DFT results

HSE predicts that Br(O) in β-Ga2O3 (O position with three nearest neighbors, two of them Ga on octahedral sites, defect charge +1) has a minimum bromine–gallium separation r_min of 2.39 Å, a Br–Ga stretching force constant for the nearest Ga atom of 5.6 eV/Å², a distance from Br to each of its 2nd to 3rd closest Ga neighbors of 2.44 Å and a Br–Ga stretching force constant for the 2nd to 3rd nearest Ga atoms of 4.7 eV/Å².